Cs2(N3)I [P4/mbm] | r²SCAN+rVV10 | bulk-to-shear modulus ratio: 1.86 | longitudinal speed of sound: 2.70 km s⁻¹ | transverse elastic wave velocity v_t: 1.51 km s⁻¹ | Debye velocity: 1.68 km s⁻¹ | characteristic Debye temperature Θ: 162 K | minimum lattice contribution to the thermal conductivity: 0.34 W/mK
PtMg3Y [P2_1/m, no. 11] | r2SCAN meta-GGA | plasma frequency: 3.79 eV | √⟨v_F²⟩: 5.00 ×10⁵ m/s | resistivity–mean free path product (ρλ): 18.9 ×10⁻¹⁶ Ω m² | minimum unscreened plasma frequency: 3.33 eV | largest principal value of ω_p: 4.39 eV | resistivity–mean free path product along the best axis: 14.8 ×10⁻¹⁶ Ω m²
VGa2O4 [Imma, no. 74] | r²SCAN+U | shear elastic modulus: 83.4 GPa | modulus of elasticity: 220 GPa | Poisson ratio: 0.32 | density: 5.78 g/cc | bulk modulus B: 198 GPa | universal anisotropy index (5G_V/G_R + K_V/K_R − 6): 0.17
Al2ZnTe4 [P-42m, no. 111] | r²SCAN+rVV10 | bulk-to-shear modulus ratio: 1.73 | longitudinal speed of sound: 3.83 km s⁻¹ | transverse elastic wave velocity v_t: 2.19 km s⁻¹ | Debye velocity: 2.43 km s⁻¹ | characteristic Debye temperature Θ: 232 K | minimum lattice contribution to the thermal conductivity: 0.47 W/mK
LiRu2Ga3 [Cmmm] | r2SCAN meta-GGA | ρλ figure of merit along the worst transport axis: 23.4 ×10⁻¹⁶ Ω m²
Cu2Ti3Sc [P4mm, no. 99] | r2SCAN meta-GGA | average QTAIM charge of Sc: 1.20 e | average QTAIM charge of Ti: 0.55 e | average QTAIM charge of Cu: -1.30 e
NbRb7As4 [Pmn2_1, no. 31] | r²SCAN+rVV10 shifted to the HSE06 gap | refractive index in the long-wavelength limit: 2.50 | high-frequency dielectric constant: 6.24 | index of refraction at 589 nm: 3.26 | long-wavelength birefringence: 0.049 | birefringence at 589 nm: 0.693 | photon energy at which the direct absorption coefficient reaches 1 μm⁻¹: 1.80 eV
NiCeLi2O4 [I-4m2, no. 119] | r²SCAN+U shifted to the HSE06 gap | photon energy at which the direct absorption coefficient reaches 1 μm⁻¹: 4.14 eV | calculated absorption onset relative to the band gap: 0.29 eV | photon energy at which the direct absorption coefficient reaches 10 μm⁻¹: 4.50 eV | coefficient of direct absorption for 589 nm light: 0.00 per μm | ideal solar conversion efficiency of a 0.5 micron thick PV cell without phonon-assisted absorption: 0.0 %
MnLaO3 [C2/c, no. 15] | r²SCAN+U | plasma frequency: 1.47 eV | √⟨v_F²⟩: 4.49 ×10⁵ m/s | resistivity–mean free path product (ρλ): 111 ×10⁻¹⁶ Ω m² | minimum unscreened plasma frequency: 1.36 eV | largest principal value of ω_p: 1.58 eV | resistivity–mean free path product along the best axis: 102 ×10⁻¹⁶ Ω m²
EuLiAsS3 [P2_1/c, no. 14] | r2SCAN meta-GGA | interband contribution to ε_2 at 3 eV: 3.4 | interband contribution to ε_2 at 5 eV: 6.2
Sc2Au3Ga5 [Cmc21] | r2SCAN meta-GGA | average QTAIM charge of Sc: 1.60 e | average QTAIM charge of Au: -1.46 e | average QTAIM charge of Ga: 0.24 e
IrNaF5 [C2/c, no. 15] | r2SCAN meta-GGA | m_h* (∥ c): 1.9 m₀